Q: What does DD-PBE0 on HSE06 geometries give for the complex formed by a C interstitial and a P-for-Si substitution (C(i)–P(Si)) in 4H-carborundum (4H polytype, charge 0, spin 1/2, on the hexagonal site of Si, about Cs symmetry)?
A: The net spin on all the C atoms is 0.80 electrons, the net spin on all the P atoms is 0.04 electrons and the net spin on all the Si atoms is 0.17 electrons.